Simulation summary

[r2SCAN+rVV10] otherwise clean GaAs(001) with the β2(2×4) reconstruction, reaction AsH3(g) + CH3* → AsH2* + CH4(g) (exchange with a surface group; the molecule's H atom bonds to the surface group's C atom, and the rest of the molecule stays on the surface) at a surface Ga atom at the trench's edge, neighbouring As atom carrying H, lateral cell area 2.55 nm²: ΔZPE‡ (transition state minus adsorbed state) = -0.08 eV, zero-point correction to ETS, with the separated reactants as the zero of energy = -0.03 eV, ZPE(adsorbed state before reaction) − ZPE(separated reactants) = 0.05 eV, difference in zero-point energy between the separated products and the separated reactants (products minus reactants) = 0.06 eV
[HISS] Hf interstitial near the m-HfO2(001)/a-SiO2 interface, 1.1 Å into the amorphous SiO2 from interface 2, bonded to 5 O at charge +4, bonded to 6 O at charge -2, Fermi level at the VBM of monoclinic HfO2, against hcp Hf (remark: one site in one model; includes a wider rearrangement of the stack; the defect moves or rebonds away from this site; not converged with the cell's size; a hybrid's energy for a metal is a doubtful reference; not checked against measurements): formation energy for a defect charge of +4 = -17.30 eV
[ωB97M(2) with measured sublimation enthalpies] reaction MoHCp(CO)3(g) + 10 N2O(g) → Mo(s) + 5 CO2(g) + 3 CO(g) + 3 H2(g) + 10 N2(g) (remark: the same calculation in ωB97M-V missed its lab check): reaction enthalpy ΔH at T = 298 K = -28.54 eV
[r2SCAN] 3C-SiC (F-43m), Fe on C's site: μ_Fe in the PAW sphere at defect charge state q = +1 = 1.18 μ_B